near-interface O vacancy with 2 N substituted for 2 O beside it, for amorphous SiO2 on amorphous InGaZnO4, depth in a-InGaZnO4 = 1.3 Å, relative to interface 1
functional: r2SCAN
remark: one site in one model; the glass itself may hold the carrier; the defect moves or rebonds away from this site; includes a wider rearrangement of the stack; an unsure charge correction; the same calculation in HSE06 missed its lab check
+6/+5 CTL referenced to the VBM of amorphous InGaZnO4: 0.95 eV
+6/+3 CTL referenced to the VBM of amorphous InGaZnO4: 0.56 eV
+5/+2 CTL referenced to the VBM of amorphous InGaZnO4: 0.46 eV